ZnCaGeSb$_{2}$ in No. 187, using the CaZnGeAs$_{2}$ cell parameters by r2SCAN+rVV10 -> density of states within about 0.2 eV of the Fermi level 0.329 states/eV per atom
FePd in No. 164 by PBE -> density of states within about 0.2 eV of the Fermi level 0.975 states/eV per atom, mean Fermi velocity 3.059 10⁵ m/s, spin polarisation near the Fermi level -67.47 %, largest spin moment on one atom 2.854 μB [experiment: FePd (CuAuI type, P4/mmm): ordered moment = 2.85 μB (for Fe)]